crystal & space group & functional & bare conduction-electron plasma energy Ep [eV] & lowest of the three principal unscreened plasma energies [eV] & lowest plasmon energy [eV] & LSPR quality factor −ε′/ε″ (λ = 633 nm) & fraction of incident sunlight absorbed by an opaque specimen [%] & T_lum (film thickness 10 nm) [%] \\
\hline
Ca2YAgAu2In3 & Amm2 & r2SCAN & 3.98 & 3.15 & 11.52 & 0.52 & 37 & 29 \\